DFT results

With DFT-r2SCAN, we obtain for Th(SeO3)2 [Pna21] a ⟨q_Bader⟩(Th) of 2.92 e, a ⟨q_Bader⟩(Se) of 2.13 e and a ⟨q_Bader⟩(O) of -1.20 e.

Calculations on CuGaMgRh [F4̄3m, #216] with DFT-r2SCAN yield a ⟨q_Bader⟩(Mg) of 1.60 e, a ⟨q_Bader⟩(Rh) of -1.37 e, a ⟨q_Bader⟩(Cu) of -0.39 e and a ⟨q_Bader⟩(Ga) of 0.16 e.

With r²SCAN+rVV10, we obtain for PdSe₃Si [C2/m, #12] a ⟨q_Bader⟩(Pd) of 0.19 e, a ⟨q_Bader⟩(Si) of 2.15 e and a ⟨q_Bader⟩(Se) of -0.78 e.

With DFT-r2SCAN, we obtain for AlAu₂GaLa [I4̄m2, #119] a ⟨q_Bader⟩(La) of 1.67 e, a ⟨q_Bader⟩(Au) of -1.81 e, a ⟨q_Bader⟩(Ga) of 0.33 e and a ⟨q_Bader⟩(Al) of 1.62 e.

Calculations on Ag₄GeSb₃Sr₂ [P4̄m2, #115] with r²SCAN+rVV10 yield a ⟨q_Bader⟩(Sr) of 1.44 e, a ⟨q_Bader⟩(Ag) of -0.27 e, a ⟨q_Bader⟩(Ge) of -0.18 e and a ⟨q_Bader⟩(Sb) of -0.54 e.

With r²SCAN+rVV10, we obtain for GeHgSe [P3m1, #156] a ⟨q_Bader⟩(Hg) of 0.00 e, a ⟨q_Bader⟩(Ge) of 0.62 e and a ⟨q_Bader⟩(Se) of -0.62 e.

With DFT-r2SCAN, we obtain for CoGe [P6/mmm] a ⟨q_Bader⟩(Co) of -0.16 e and a ⟨q_Bader⟩(Ge) of 0.16 e.

Calculations on Cl₆Li₂Pu [P4₂/mnm, #136] with r²SCAN+U yield a ⟨q_Bader⟩(Li) of 0.92 e, a ⟨q_Bader⟩(Pu) of 2.32 e and a ⟨q_Bader⟩(Cl) of -0.69 e.